First-principles data

crystal; system; functional; remark; stable charge with the Fermi level at the VBM of GaAs [e]; stable charge with the Fermi level at the CBM of GaAs [e]
vacant As site close to the coherent, pseudomorphic Al0.25Ga0.75As/GaAs(001) interface; d_int = 5.0 Å in Al0.25Ga0.75As (interface #1), 1NN shell: 1 Al, 3 Ga; DFT (r2SCAN); "one site in one model; shallow levels aren't counted; the defect moves or rebonds away from this site; includes a wider rearrangement of the stack"; 1; -3
As dangling bond (backed by three Ga) with added OH near the interface of HfO2 on GaAs(110); 1.1 Å inside GaAs from its lower (110) interface with HfO2 (interface 2); TASK; "one site in one model; shallow levels aren't counted; a lower structure may be missing; the passivant doesn't stay bonded at the defect; the defect moves or rebonds away from this site; its depth differs with its charge"; -1; -2
a Ga vacancy near the interface of Al2O3 on Ga-terminated GaAs(001); 0.1 Å into the GaAs from interface 1, the upper cation-terminated (001) face of GaAs against Al2O3, at a site bonded to 2 As + 3 O; DFT (r2SCAN); "one site in one model; shallow levels aren't counted; includes a wider rearrangement of the stack"; -1; -3